We ran PBE on the (11-20) facet of tantalum niobium carbide (TaNbC2) (#187) (5.6 Å thick film) and found that its near-Fermi-level density of states (DOS, window half-width ≈ 0.2 eV) is 0.272 states/eV per atom. We ran r²SCAN on the intermetallic PdNi5 (100) surface (#12) (3.8 Å thick film) (remark: doubtful: it includes the strain energy of another functional's geometry) and found that its surface energy σ is 2.27 J m⁻². We ran PBEsol on the Nb (111) surface (10.5 Å thick film) and found that its near-Fermi-level density of states (DOS, window half-width ≈ 0.2 eV) is 1.292 states/eV per atom. When vanadium nitride (V2N) (#141) is calculated with PBEsol, the cell volume per atom is 10.4 Å³/atom. We ran PBE on bismuth at the niobium position (site 1 of 3) in tantalum niobium carbide (TaNb6C7) (#166) (16.7% Bi-doped) and found that its unit cell dimension a is 3.209 angstrom, its cell length c is 56.59 angstrom, its average distance from the impurity site to the 6 nearest atoms is 2.559 angstrom and its volume change per atom is 6.611 %. We ran PBE+D3(BJ) on a two-dimensional crystal of Bi2Sb2S3Te3 (#8) (2-layer-thick film) and found that its nearest-neighbor distance averaged over all atoms is 2.821 angstrom, its distance between the outermost atomic planes is 16.97 angstrom and its average interlayer spacing is 9.701 angstrom. When HgK4AsP (#160) is calculated with PBEsol, the electron effective mass is 0.27 mₑ. We ran PBEsol on Mg2PCl (#187) and found that its polycrystalline shear modulus in the Voigt-Reuss-Hill approximation is 18.52 GPa, its E_Hill is 49.50 GPa, its elastic stiffness coefficient c11 is 63.93 GPa, its elastic stiffness coefficient c12 is 48.89 GPa and its elastic stiffness coefficient c13 is 25.46 GPa.